Calculated properties

Within r²SCAN, terbium oxychloride (TbOCl) [P4/nmm] (at 300 kelvin) is found to have a median group velocity of heat-carrying phonons along the direction of lowest thermal conductivity of 1.2 km s⁻¹ and a τ_median of heat carriers along the axis of smallest κ of 6.5 ps. CsNaHfO3 [Cmcm] (at 600 kelvin) was studied in r²SCAN, where its median group velocity of heat-carrying phonons along the direction of lowest thermal conductivity equals 1.6 km s⁻¹ and its τ_median of heat carriers along the axis of smallest κ equals 7.5 ps. Ag2CuMnO4 [P2/m] (at 600 kelvin) was studied in r²SCAN+U, where its v_median of heat carriers along the axis of largest κ equals 2.4 km s⁻¹ and its median relaxation time τ of the heat carriers in the direction of maximum thermal conductivity equals 1.9 ps. Within r²SCAN+U, stibivanite (VSb2O5) [C2/c] (at 300 kelvin) is found to have a v_median of heat carriers along the axis of largest κ of 1.9 km s⁻¹ and a median relaxation time τ of the heat carriers in the direction of maximum thermal conductivity of 7.3 ps. Within r²SCAN+rVV10, AuAlSe2 [Ibam] (at 300 kelvin) is found to have a median group velocity of heat-carrying phonons along the direction of lowest thermal conductivity of 0.89 km s⁻¹ and a τ_median of heat carriers along the axis of smallest κ of 41 ps. BaSr2In6O12 [P-6] (at 300 kelvin) was studied in r²SCAN, where its median group velocity of heat-carrying phonons along the direction of lowest thermal conductivity equals 2.1 km s⁻¹ and its τ_median of heat carriers along the axis of smallest κ equals 29 ps. beta-gallium(II) selenide (at 300 kelvin) was studied in r²SCAN+rVV10, where its v_median of heat carriers along the axis of largest κ equals 1.8 km s⁻¹ and its median relaxation time τ of the heat carriers in the direction of maximum thermal conductivity equals 50 ps. Within r²SCAN, Ca2NbWN5 [Cmc21] (at 600 kelvin) is found to have a v_median of heat carriers along the axis of largest κ of 2.3 km s⁻¹ and a median relaxation time τ of the heat carriers in the direction of maximum thermal conductivity of 1.9 ps. ScWO4 [Cmmm] (at 600 K) was studied in r²SCAN+U, where its median group velocity of heat-carrying phonons along the direction of lowest thermal conductivity equals 2.6 km s⁻¹ and its τ_median of heat carriers along the axis of smallest κ equals 5.4 ps. Within r²SCAN+rVV10, MnOSe [Pnma] (at 300 K) is found to have a median group velocity of heat-carrying phonons along the direction of lowest thermal conductivity of 1.4 km s⁻¹ and a τ_median of heat carriers along the axis of smallest κ of 77 ps. TaON [I41md] (at 600 K) was studied in r²SCAN, where its v_median of heat carriers along the axis of largest κ equals 2.6 km s⁻¹ and its median relaxation time τ of the heat carriers in the direction of maximum thermal conductivity equals 3.6 ps. Within r²SCAN+rVV10, 3R-molybdenum ditelluride (at 600 kelvin) is found to have a median group velocity of heat-carrying phonons along the direction of lowest thermal conductivity of 0.88 km s⁻¹ and a τ_median of heat carriers along the axis of smallest κ of 51 ps. Within r²SCAN, YCrOTe2 [C2/m] (at 300 kelvin) is found to have a median group velocity of heat-carrying phonons along the direction of lowest thermal conductivity of 1.1 km s⁻¹ and a τ_median of heat carriers along the axis of smallest κ of 9.9 ps. CaSc2O4 [Pnma] (at 600 K) was studied in r²SCAN, where its v_median of heat carriers along the axis of largest κ equals 3.2 km s⁻¹ and its median relaxation time τ of the heat carriers in the direction of maximum thermal conductivity equals 1.0 ps. ThCu2P2 [P-3m1] (at 300 kelvin) was studied in r²SCAN, where its median group velocity of heat-carrying phonons along the direction of lowest thermal conductivity equals 1.6 km s⁻¹ and its τ_median of heat carriers along the axis of smallest κ equals 19 ps. Within r²SCAN+U, NiPtO4 [Cmmm] (at 600 kelvin) is found to have a median group velocity of heat-carrying phonons along the direction of lowest thermal conductivity of 1.9 km s⁻¹ and a τ_median of heat carriers along the axis of smallest κ of 12 ps. Within r²SCAN, K2PtC2 [P-3m1] (at 600 K) is found to have a v_median of heat carriers along the axis of largest κ of 5.9 km s⁻¹ and a median relaxation time τ of the heat carriers in the direction of maximum thermal conductivity of 2.3 ps. CsCr(CO3)2 [R-3] (at 300 kelvin) was studied in r²SCAN+U, where its median group velocity of heat-carrying phonons along the direction of lowest thermal conductivity equals 2.1 km s⁻¹ and its τ_median of heat carriers along the axis of smallest κ equals 16 ps. Within r²SCAN+rVV10, GeSbSe [Pnna] (at 300 kelvin) is found to have a median group velocity of heat-carrying phonons along the direction of lowest thermal conductivity of 0.97 km s⁻¹ and a τ_median of heat carriers along the axis of smallest κ of 84 ps. Ba2Ca2BiPO [I4mm] (at 300 kelvin) was studied in r²SCAN+rVV10, where its median group velocity of heat-carrying phonons along the direction of lowest thermal conductivity equals 1.7 km s⁻¹ and its τ_median of heat carriers along the axis of smallest κ equals 34 ps. vanadyl molybdate (VMoO5) [P4/n] (at 600 kelvin) was studied in r²SCAN+U+rVV10, where its median group velocity of heat-carrying phonons along the direction of lowest thermal conductivity equals 1.8 km s⁻¹ and its τ_median of heat carriers along the axis of smallest κ equals 1.6 ps. Within r²SCAN+rVV10, Sn3TeSe8 [R-3m] (at 300 kelvin) is found to have a v_median of heat carriers along the axis of largest κ of 1.7 km s⁻¹ and a median relaxation time τ of the heat carriers in the direction of maximum thermal conductivity of 16 ps. Within r²SCAN+rVV10, Ba2ScGaS5 [Cmc21] (at 300 K) is found to have a v_median of heat carriers along the axis of largest κ of 1.6 km s⁻¹ and a median relaxation time τ of the heat carriers in the direction of maximum thermal conductivity of 9.5 ps. Within r²SCAN, RbErO2 [R-3m] (at 600 K) is found to have a v_median of heat carriers along the axis of largest κ of 1.9 km s⁻¹ and a median relaxation time τ of the heat carriers in the direction of maximum thermal conductivity of 3.5 ps. SrBi2Te4 [R-3m] (at 300 kelvin) was studied in r²SCAN+rVV10, where its v_median of heat carriers along the axis of largest κ equals 0.98 km s⁻¹ and its median relaxation time τ of the heat carriers in the direction of maximum thermal conductivity equals 20 ps. Within r²SCAN, SrYCuSe2S [Cmcm] (at 300 kelvin) is found to have a v_median of heat carriers along the axis of largest κ of 1.7 km s⁻¹ and a median relaxation time τ of the heat carriers in the direction of maximum thermal conductivity of 7.4 ps. SnP2O6F2 [P-3] (at 300 kelvin) was studied in r²SCAN+rVV10, where its v_median of heat carriers along the axis of largest κ equals 2.5 km s⁻¹ and its median relaxation time τ of the heat carriers in the direction of maximum thermal conductivity equals 9.5 ps. Within r²SCAN, Zn2Sn3O8 [C2/m] (at 300 kelvin) is found to have a v_median of heat carriers along the axis of largest κ of 2.8 km s⁻¹ and a median relaxation time τ of the heat carriers in the direction of maximum thermal conductivity of 42 ps. Within r²SCAN+U, ScV2O6 [Cm] (at 300 K) is found to have a median group velocity of heat-carrying phonons along the direction of lowest thermal conductivity of 1.8 km s⁻¹ and a τ_median of heat carriers along the axis of smallest κ of 2.4 ps. Within r²SCAN+rVV10, Na2MnGe2Se6 [I4/mcm] (at 300 kelvin) is found to have a v_median of heat carriers along the axis of largest κ of 1.8 km s⁻¹ and a median relaxation time τ of the heat carriers in the direction of maximum thermal conductivity of 8.8 ps. SnB4S7 [Pmn21] (at 600 K) was studied in r²SCAN, where its median group velocity of heat-carrying phonons along the direction of lowest thermal conductivity equals 2.2 km s⁻¹ and its τ_median of heat carriers along the axis of smallest κ equals 4.1 ps. Y2CBr2 [R-3m] (at 600 kelvin) was studied in r²SCAN+rVV10, where its median group velocity of heat-carrying phonons along the direction of lowest thermal conductivity equals 1.6 km s⁻¹ and its τ_median of heat carriers along the axis of smallest κ equals 26 ps.